Q: What does r2SCAN+rVV10 give for CsDySb2Te5 in Pnma?
A: The ρ_calc is 5.88 g/cc and the formation energy with respect to competing phases is 12 meV atom⁻¹.

Q: What does DFT (r2SCAN) give for the (221) surface plane of WTc in P42/mmc, No. 131?
A: The electron work function is 4.43 eV.